DFT results

compound, system, method, remark, BE(Y 3d5/2) relative to E_vac of the surface prior to adsorption (single-line experimental calibration) [eV]
fluorinated bixbyite Y2O3(111) slab with 3.1 bridge-site F atoms per nm² of surface, "surface Y atom (bonded to 5 O, and to O of the adsorbate; 1.4 Å below the adsorbate-free surface's top heavy atom; one of 3 alike) beside reacted acetic acid (split into C2H3O2 (on Y) and H (on O)), coverage 0.52 per nm²", PBEsol ΔSCF on r2SCAN+rVV10 geometries, "its lab check passed, but had no case like this; its calibration, in a metal, may not carry over; other products may be lower; less sure for a transition metal in a compound", 161.32